DFT results

| Compound | Space group | Case | Theory | Remark | Result |
|---|---|---|---|---|---|
| HfZr2Bi3 | Cmcm, #63 | - | r2SCAN, for the best-conducting or the mean polarisation | above a zero of ε1 at 0.33 eV that is too damped to count | energy of the lowest plasmon for the best-conducting or the mean polarisation 16.81 eV |
| SrNb6O16 | Amm2, #38 | - | r2SCANh, of the electrons alone, at long wavelengths | - | birefringence 0.333; refractive index 2.306 |
| Na2MgSiO4 | Pc, #7 | temperature: 300 | GGA-PBEsol | - | lattice thermal conductivity along c at 300 K by the Boltzmann equation in PBEsol 6.09 W/(m K) |
| SrRuO4 | I4_1/a, #88 | - | Boltzmann equation in r2SCAN | without scattering by spins | ratio of the best direction's lattice thermal conductivity to the worst's at 300 K by the Boltzmann equation in r2SCAN 1.18; lattice thermal conductivity in its worst direction at 300 K by the Boltzmann equation in r2SCAN 1.58 W/(m K); mean lattice thermal conductivity at 300 K by the Boltzmann equation in r2SCAN 1.77 W/(m K); mean lattice thermal conductivity in r2SCAN at 300 K in grains of 50 nm 1.5 W/(m K) |